Calculated properties

Compound  Case  Functional  Remark  Quadrupole coupling C_Q of ⁶⁷Zn [MHz]  Field-gradient asymmetry η
amorphous InGaZnO4 cooled from the melt at 3 K/ps  Zn atom (bonded to 4 O; 3.16 Å from the defect) at interstitial H (charge -1; as a hydroxyl; nearest metals Ga at 2.6 Å, Ga at 2.6 Å, Zn at 3.1 Å, Zn at 3.1 Å and Zn at 3.2 Å)  r²SCAN  such values missed their lab check; a learned potential made the glass; metals trap two of the electrons, and in HSE06 such forms are almost never as stable as charge +1; includes a lasting rearrangement of the glass  -19.8  0.80